Computed values

Crystal	Space group	System	Functional	V/N [Å3/atom]
ordered Sn0.5Ge0.4375Si0.0625	P3m1	ε_biax = +0.5% in the (11-20) plane	GFN1-xTB (tight binding)	28.6
Ni3AuIn2	P6/mmm	-0.8% biaxial strain in the (0001) plane	TPSS	16.5